Within r2SCAN+rVV10, the reaction Al-O + H2 → Al-H + H-O of one molecule with one Al-O bond in Al₃O₃N (amorphous) (at one 1.74 Å bond picked for a low transition state, with the attacked Al bonded to 3 O and 1 N, and the leaving O to 3 Al at angles of 117° and 126° to the bond, before the molecule comes) (remark: a learned potential made the glass) is found to have a q_Bader(attacked Al) of 2.47 e and a Bader effective charge of the departing O atom of -1.66 e.

Within r2SCAN+rVV10, the reaction Al-O + H2 → Al-H + H-O of one molecule with one Al-O bond in HfAl₂O₅ (amorphous) (at one 1.73 Å bond picked for a low product, with the attacked Al bonded to 4 O, and the leaving O to 3 Al at angles of 116° and 125° to the bond, before the molecule comes) (remark: a learned potential made the glass) is found to have a q_Bader(attacked Al) of 2.48 e and a Bader effective charge of the departing O atom of -1.66 e.